We ran PET-OMat-S (machine-learned potential) on the (111) face of diamond (carbon) (slab thickness 4.1 Å, H-passivated) and found that its surface energy relative to the bulk and H2 molecules is -1.005 J/m².

We ran DFT-PBE on the (10-10) surface of 2H-SiC (P63mc) (10.7 Å film, hydrogen-capped) (remark: doubtful: it includes the strain energy of another functional's geometry) and found that its surface energy relative to the bulk and H2 molecules is -0.071 J/m².

When the (111) face of Si (silicon) (slab thickness 6.3 Å, H-passivated) is calculated with SevenNet-0 (machine-learned potential), the surface energy relative to the bulk and H2 molecules is -0.013 J/m².

When the (110) face of Ge (germanium) (slab thickness 10.2 Å, H-passivated) is calculated with DFT (r2SCAN), the surface energy relative to the bulk and H2 molecules is 0.337 J/m².

When the (110) surface of zinc-blende SiGe (F-43m) (11.8 Å film, hydrogen-capped) is calculated with DFT (r2SCAN), the surface energy relative to the bulk and H2 molecules is 0.232 J/m².

We ran DFT-PBEsol on GeSi₃(112̄0) surface (#160) (slab thickness 5.8 Å, H-passivated) and found that its surface energy relative to the bulk and H2 molecules is 0.212 J/m².